When TiSnF$_{8}$ (titanium tin fluoride) [P$\bar{1}$] is calculated with r2SCAN+rVV10, the formation enthalpy is -3.1 eV per atom.